ZnCdAl2I8 [P1] by SevenNet-l3i5+D3(BJ) (machine-learned potential) → minimum optical phonon frequency ω_min at the Γ point (imaginary modes negative) 22.59 cm^-1
rhombohedral cadmium monosulfide [No. 160], +1.5% isotropic strain within the (0001) plane by DFT-PBEsol → minimum optical phonon frequency ω_min at the Γ point (imaginary modes negative) 30.39 cm^-1
rhombohedral zirconium(IV) selenide [No. 160] by r²SCAN+D3(BJ) → minimum optical phonon frequency ω_min at the Γ point (imaginary modes negative) 80.72 cm^-1
rhombohedral Cd₂Zn₅STe₆ [No. 160] by DFT-r2SCAN → minimum optical phonon frequency ω_min at the Γ point (imaginary modes negative) 19.75 cm^-1
tetragonal Nb₂Ni₃RhAl₆ [No. 107], pressure: 5 GPa by DFT-PBEsol → minimum optical phonon frequency ω_min at the Γ point (imaginary modes negative) 130.7 cm^-1
Be3Hg2ZnS6 [P3m1] by PET-OMAD-S (machine-learned potential) → minimum optical phonon frequency ω_min at the Γ point (imaginary modes negative) 23.69 cm^-1
tetragonal MgZnSi₂P₄ [No. 82] by PET-MAD-S 1.6+D3(BJ) (machine-learned potential) → minimum optical phonon frequency ω_min at the Γ point (imaginary modes negative) 112.9 cm^-1, lattice thermal conductivity (κxx + κyy + κzz)/3 at room temperature 19.50 W/mK, lattice thermal conductivity κ⊥ (normal to c) at room temperature 19.94 W/mK, c-axis lattice thermal conductivity at room temperature 18.60 W/mK, direction-averaged lattice contribution to the thermal conductivity at room temperature with every element isotopically pure 20.18 W/mK
triclinic ordered Lu₂Se₂.₅S₀.₅ [No. 2] by DFT-r2SCAN → minimum optical phonon frequency ω_min at the Γ point (imaginary modes negative) 66.24 cm^-1
orthorhombic CoPt₃O₆ [No. 65], pressure: 2 GPa by DFT-HSE06 (remark: not the ground state) → minimum optical phonon frequency ω_min at the Γ point (imaginary modes negative) 107.9 cm^-1
brookite TiO2 [Pbca], -0.8% uniaxial strain along [001] by r²SCAN+D3(BJ)-ATM → minimum optical phonon frequency ω_min at the Γ point (imaginary modes negative) 124.3 cm^-1, orientationally averaged electronic relative permittivity εr,∞ 6.382, directionally averaged long-wavelength refractive index 2.526 [experiment: unstrained TiO2 (brookite, Pbca): refractive index = 2.583 (single crystal, lower of two listed indices); unstrained TiO2 (rutile, P42/mnm): electronic permittivity = 7 (single crystal, direction not clearly stated)]
orthorhombic LaLuS₃ [No. 62] by DFT-r2SCAN → minimum optical phonon frequency ω_min at the Γ point (imaginary modes negative) 37.78 cm^-1
trigonal Li₃ScBi₂ [No. 164], in the Li₃TbBi₂ lattice by PET-OMat-S (machine-learned potential) → minimum optical phonon frequency ω_min at the Γ point (imaginary modes negative) 58.83 cm^-1
NbS [Pm-3m] by DFT-r2SCAN → minimum optical phonon frequency ω_min at the Γ point (imaginary modes negative) -86.02 cm^-1
Li2InCl3 [Immm] by DFT-r2SCAN → minimum optical phonon frequency ω_min at the Γ point (imaginary modes negative) -31.46 cm^-1
Mg2HgZnS4 [P3m1] by DFT-r2SCAN → minimum optical phonon frequency ω_min at the Γ point (imaginary modes negative) 28.55 cm^-1, lattice thermal conductivity (κxx + κyy + κzz)/3 at room temperature 3.687 W/mK, lattice thermal conductivity κ⊥ (normal to c) at room temperature 4.965 W/mK, direction-averaged lattice contribution to the thermal conductivity at room temperature with every element isotopically pure 3.790 W/mK
cubic BaLaAuGa [No. 216] by DFT-PBEsol → minimum optical phonon frequency ω_min at the Γ point (imaginary modes negative) 50.04 cm^-1